| Crystal | Space group | Theory | Remark | Volume [Å^3/atom] |
|---|---|---|---|---|
| GaSn2Bi | I-42d | r²SCAN+SOC | - | 33.9 |
| Zr2Se3 | R-3 | DFT-PBEsol | - | 22.7 |
| AlCuAg | I4mm | EAM (force field) | doubtful: it relaxed to a cell whose proportions differ from the given one's by over 8% | 15.7 |
| SrLaAg2Ge2 | P-3m1 | PET-OMAD-S (machine-learned potential) | doubtful: it relaxed to a cell whose proportions differ from the given one's by over 8% | 23.7 |
| ordered AgCl0.5Br0.5 | Fmm2 | PET-MAD-S 1.6 (machine-learned potential) | - | 31.6 |
| ordered Cd0.5Zn0.5Te | Cm | PET-MAD-S 1.6+D3(BJ) (machine-learned potential) | - | 31.2 |
| Ir4Zr3HfCa2 | C222 | DFT-PBEsol | - | 21.8 |
| W3VCN3 | P3m1 | PET-MAD-S 1.6 (machine-learned potential) | - | 9.9 |
| In2ScYN4 | P21/m | SevenNet-l3i5 (machine-learned potential) | - | 13.1 |
| Mg2KRbSb2 | P4mm | DFT-r2SCAN | - | 33.2 |
| WCr3B4 | Pc | SevenNet-0 (machine-learned potential) | - | 9.0 |
| ordered PbS0.2Se0.8 | P-1 | DFT-HSE06 | - | 28.8 |